Calculated properties

PBE0-D3(BJ)//ωB97X-D3(BJ) gives electron-impact dissociative attachment of IrO2(OH)2 gas forming IrO(OH)2 and O⁻ (remark: not checked against measurements) a thermodynamic threshold (T = 0 K) of 1.77 eV.
B2GP-PLYP-D3(BJ)//ωB97X-D3(BJ) predicts that the gas-phase ion-pair formation e⁻ + Se(OH)(OiPr) → Se(OH)⁻ + OiPr⁺ (rearranged) + e⁻ (remark: not checked against measurements) has a thermodynamic threshold (T = 0 K) of 6.41 eV.
PBE0-D3(BJ)//ωB97X-D3(BJ) predicts that the reaction HfF2Cl2(g) + e⁻ → HfFCl2⁺(g) + F(g) + 2e⁻ (remark: not checked against measurements) has a thermodynamic threshold (T = 0 K) of 14.58 eV.
r2SCAN-D4//ωB97X-D3(BJ) gives the gas-phase dissociative electron attachment e⁻ + Ta(NtBu)Cl3 → Ta(NtBu)Cl2 + Cl⁻ (remark: not checked against measurements) a thermodynamic threshold (T = 0 K) of 1.40 eV.
ωB97M-V//ωB97X-D3(BJ) predicts that the electron-attachment-induced fragmentation of vapor-phase YCl2I into YClI⁻ and neutral Cl (remark: not checked against measurements) has a thermodynamic threshold (T = 0 K) of 3.64 eV.
PBE0-D3(BJ)//ωB97X-D3(BJ) predicts that the gas-phase dissociative ionization e⁻ + SiMe3(NC4H8) → SiMe2(NC4H8) + CH3⁺ + 2 e⁻ (ligand: pyrrolidino) (remark: not checked against measurements) has a thermodynamic threshold (T = 0 K) of 13.70 eV.
B2GP-PLYP-D3(BJ)//ωB97X-D3(BJ) gives the gas-phase dissociative ionization e⁻ + HfCp2Cl2 → HfCpCl2 + Cp⁺ + 2 e⁻ (remark: not checked against measurements) a thermodynamic threshold (T = 0 K) of 12.36 eV.
PBE0-D3(BJ)//ωB97X-D3(BJ) gives the reaction SF3Br(g) + e⁻ → SF2Br⁺(g) + F(g) + 2e⁻ (remark: not checked against measurements) a thermodynamic threshold (T = 0 K) of 11.70 eV.